Computed values

C13H16N2O6S (P1) | r²SCAN + SOC | spin splitting of the valence band 0.00 meV | conduction-electron spin splitting 0.00 meV
tetragonal Cu2MgSe4Ti (I-42m) | r²SCAN + SOC | spin splitting of the valence band 0.00 meV | coefficient α of the SOC-induced valence-band spin splitting 0.08 eV Å | conduction-electron spin splitting 0.00 meV
monoclinic P3ScSr3 (P2_1/c) | r²SCAN + SOC | spin splitting of the valence band 0.00 meV | coefficient α of the SOC-induced valence-band spin splitting 0.00 eV Å | conduction-electron spin splitting 0.00 meV | CB spin-splitting coefficient α 0.00 eV Å
orthorhombic Cu5S4Sc (Immm) | r²SCAN + SOC | spin splitting of the valence band 0.00 meV | coefficient α of the SOC-induced valence-band spin splitting 0.00 eV Å | conduction-electron spin splitting 0.00 meV | CB spin-splitting coefficient α 0.00 eV Å
tetragonal Ba8ISb5 (I-4) | r²SCAN + SOC | spin splitting of the valence band 24 meV | conduction-electron spin splitting 0.00 meV
orthorhombic BO6Sc3 (Cmc2_1) | r²SCAN + SOC | spin splitting of the valence band 0.00 meV | conduction-electron spin splitting 0.00 meV
triclinic C8H8O5 (P-1) | r²SCAN + SOC | spin splitting of the valence band 0.00 meV | coefficient α of the SOC-induced valence-band spin splitting 0.00 eV Å | conduction-electron spin splitting 0.00 meV | CB spin-splitting coefficient α 0.00 eV Å
rhombohedral CaCeN2 (R-3m) | r²SCAN + SOC | spin splitting of the valence band 0.00 meV | coefficient α of the SOC-induced valence-band spin splitting 0.00 eV Å | conduction-electron spin splitting 0.00 meV | CB spin-splitting coefficient α 0.00 eV Å
monoclinic Ba2Mg2P3 (C2/m) | r²SCAN + SOC | spin splitting of the valence band 0.00 meV | coefficient α of the SOC-induced valence-band spin splitting 0.00 eV Å | conduction-electron spin splitting 0.00 meV | CB spin-splitting coefficient α 0.00 eV Å
rhombohedral AsBrMgSr (R-3m) | r²SCAN + SOC | spin splitting of the valence band 0.00 meV | coefficient α of the SOC-induced valence-band spin splitting 0.00 eV Å | conduction-electron spin splitting 0.00 meV | CB spin-splitting coefficient α 0.00 eV Å
orthorhombic Se5Y2Zr (Cmcm) | r²SCAN + SOC | spin splitting of the valence band 0.00 meV | coefficient α of the SOC-induced valence-band spin splitting 0.00 eV Å | conduction-electron spin splitting 0.00 meV | CB spin-splitting coefficient α 0.00 eV Å
monoclinic Cs2HfLa2Se6 (C2/m) | r²SCAN + SOC | spin splitting of the valence band 0.00 meV | coefficient α of the SOC-induced valence-band spin splitting 0.00 eV Å | conduction-electron spin splitting 0.00 meV | CB spin-splitting coefficient α 0.00 eV Å
monoclinic AcBrCl2 (Pm) | r²SCAN + SOC | spin splitting of the valence band 5 meV | coefficient α of the SOC-induced valence-band spin splitting 0.14 eV Å | conduction-electron spin splitting 0.00 meV
tetragonal LiNaO (P4/nmm) | r²SCAN + SOC | spin splitting of the valence band 0.00 meV | coefficient α of the SOC-induced valence-band spin splitting 0.00 eV Å | conduction-electron spin splitting 0.00 meV | CB spin-splitting coefficient α 0.00 eV Å
CsH2F (Pmmn) | r²SCAN + SOC | spin splitting of the valence band 0.00 meV | coefficient α of the SOC-induced valence-band spin splitting 0.00 eV Å | conduction-electron spin splitting 0.00 meV | CB spin-splitting coefficient α 0.00 eV Å
orthorhombic K2LiO4V (Cmc2_1) | r²SCAN + SOC | spin splitting of the valence band 0.00 meV | conduction-electron spin splitting 0.00 meV
triclinic C16H16N2O3 (P-1) | r²SCAN + SOC | spin splitting of the valence band 0.00 meV | coefficient α of the SOC-induced valence-band spin splitting 0.00 eV Å | conduction-electron spin splitting 0.00 meV | CB spin-splitting coefficient α 0.00 eV Å
trigonal B2Cs3O6Y (P-3m1) | r²SCAN + SOC | spin splitting of the valence band 0.00 meV | coefficient α of the SOC-induced valence-band spin splitting 0.00 eV Å | conduction-electron spin splitting 0.00 meV | CB spin-splitting coefficient α 0.00 eV Å
monoclinic K3VMo3O13·2H2O (C2/m) | r²SCAN + SOC | spin splitting of the valence band 0.00 meV | coefficient α of the SOC-induced valence-band spin splitting 0.00 eV Å | conduction-electron spin splitting 0.00 meV | CB spin-splitting coefficient α 0.00 eV Å
CuAu-ordered GaAlN2 (P-4m2) | r²SCAN + SOC | spin splitting of the valence band 0.00 meV | conduction-electron spin splitting 0.00 meV
CeZnN2 (R-3m) | r²SCAN + SOC | spin splitting of the valence band 0.00 meV | coefficient α of the SOC-induced valence-band spin splitting 0.00 eV Å | conduction-electron spin splitting 0.00 meV | CB spin-splitting coefficient α 0.00 eV Å
monoclinic C18H17N3O (P2_1) | r²SCAN + SOC | spin splitting of the valence band 0.00 meV | conduction-electron spin splitting 0.00 meV
C3H6N2O (I41/a) | r²SCAN + SOC | spin splitting of the valence band 0.00 meV | coefficient α of the SOC-induced valence-band spin splitting 0.00 eV Å | conduction-electron spin splitting 0.00 meV | CB spin-splitting coefficient α 0.00 eV Å
monoclinic O6Sr2TaTl (P2_1/c) | r²SCAN + SOC | spin splitting of the valence band 0.00 meV | coefficient α of the SOC-induced valence-band spin splitting 0.00 eV Å | conduction-electron spin splitting 0.00 meV | CB spin-splitting coefficient α 0.00 eV Å
monoclinic Cl4ORbV (C2) | r²SCAN + SOC | spin splitting of the valence band 1 meV | conduction-electron spin splitting 0.00 meV
orthorhombic NO2SrTa (Pmn2_1) | r²SCAN + SOC | spin splitting of the valence band 1 meV | conduction-electron spin splitting 29 meV | CB spin-splitting coefficient α 0.44 eV Å
orthorhombic C16H14O2 (P2_12_12) | r²SCAN + SOC | spin splitting of the valence band 0.00 meV | conduction-electron spin splitting 0.00 meV
SO2 (Aea2) | r²SCAN + SOC | spin splitting of the valence band 0.00 meV | conduction-electron spin splitting 0.00 meV
cubic CaCd3F12Tl4 (Im-3m) | r²SCAN + SOC | spin splitting of the valence band 0.00 meV | coefficient α of the SOC-induced valence-band spin splitting 0.00 eV Å | conduction-electron spin splitting 0.00 meV | CB spin-splitting coefficient α 0.00 eV Å
orthorhombic BFN2Sr2 (Pnma) | r²SCAN + SOC | spin splitting of the valence band 0.00 meV | coefficient α of the SOC-induced valence-band spin splitting 0.00 eV Å | conduction-electron spin splitting 0.00 meV | CB spin-splitting coefficient α 0.00 eV Å
CaAsF5 (P21/c) | r²SCAN + SOC | spin splitting of the valence band 0.00 meV | coefficient α of the SOC-induced valence-band spin splitting 0.00 eV Å | conduction-electron spin splitting 0.00 meV | CB spin-splitting coefficient α 0.00 eV Å
tetragonal Lu2Mo3O12 (P-42_1m) | r²SCAN + SOC | spin splitting of the valence band 17 meV | conduction-electron spin splitting 0.00 meV